Calculated properties

With r2SCAN + SOC, we obtain for electrons in SnSO4 (space group P-1) a Seebeck coefficient at 900 K and a carrier concentration of 1e+18 cm⁻³ of -695 μV K⁻¹, a Seebeck coefficient at 900 K and a carrier concentration of 1e+19 cm⁻³ of -497 μV K⁻¹, a Seebeck coefficient at 900 K and a carrier concentration of 1e+20 cm⁻³ of -303 μV K⁻¹ and a Seebeck coefficient at 900 K and a carrier concentration of 1e+21 cm⁻³ of -136 μV K⁻¹. Calculations on Ba3Pb2(BO3)3Br (space group C2221) with DFT (r2SCAN) yield a main Raman peak position of 199 cm⁻¹, a percentage of the total Raman spectral area in the strongest line of 15, a scattering efficiency of the strongest Raman-active phonon of 78 ×10⁻⁹ per cm per sr, a spectrally integrated Raman efficiency (all bands) of 530 ×10⁻⁹ per cm per sr and an average ion-clamped dielectric constant of 3.68.